{"formula": "LaY4", "sg": "R-3m, #166", "xc": "HSE06 hybrid DFT", "average DOS within approximately ±0.4 eV of the Fermi level [states/eV per atom]": 1.313}
{"formula": "Fe5B2Si", "sg": "I4/mcm, #140", "case": "Ni substitutional on Fe (Ni_Fe) (3-fold site), on 1 of 20 sublattice sites", "xc": "DFT-LDA", "average DOS within approximately ±0.4 eV of the Fermi level [states/eV per atom]": 1.015, "spin polarization near the Fermi level [%]": -38.02, "net spin magnetic moment per cell [μB]": 28.1, "largest on-site spin moment [μB]": 1.845}
{"formula": "Zr2Ti3Si4", "sg": "P2_1/c, #14", "xc": "vdW-DF-C09", "average DOS within approximately ±0.4 eV of the Fermi level [states/eV per atom]": 0.624}
{"formula": "Hf3Rh2NiInAl2", "sg": "Cm", "case": "neutral Rh vacancy, 27-atom cell", "xc": "r2SCAN meta-GGA", "average DOS within approximately ±0.4 eV of the Fermi level [states/eV per atom]": 0.483}